Calculated properties

- an O vacancy near the interface of amorphous HfO2 on monolayer MoS2, 6.1 Å into the amorphous HfO2 from interface 2, at a site bonded to 3 Hf: r²SCAN+rVV10 (remark: one site in one model; shallow levels aren't counted; a lower structure may be missing) energetically favoured defect charge q throughout the energy gap of single-layer MoS₂ 2 e